First-principles data

crystal, space group, system, theory, remark, result
Ca₂SnF₈, C2/m, [010]–[001] shear strain: +2.25%, GGA-PBEsol, -, energy difference ΔE with respect to the unstrained lattice 0.335 meV atom⁻¹; τ 0.345 GPa
SrClBr, R3̄m, under biaxial strain of -1% in the (112̄0) plane, PET-MAD-S 1.6 (machine-learned potential), -, energy difference ΔE with respect to the unstrained lattice 0.993 meV atom⁻¹; direction-averaged in-plane stress σ_ip (positive for tension) -0.511 GPa
Ta₂O₅, C2/m, under biaxial strain of +2% in the (100) plane, SevenNet-0 (machine-learned potential), doubtful: it relaxed to a cell whose proportions differ from the given one's by over 8%, energy difference ΔE with respect to the unstrained lattice 5.463 meV atom⁻¹; direction-averaged in-plane stress σ_ip (positive for tension) 2.379 GPa
In₃Ga₂P₃As₂, Imm2, under biaxial strain of +2% in the (001) plane, MACE-MPA-0+D3(BJ) (machine-learned potential), -, energy difference ΔE with respect to the unstrained lattice 4.564 meV atom⁻¹; direction-averaged in-plane stress σ_ip (positive for tension) 1.428 GPa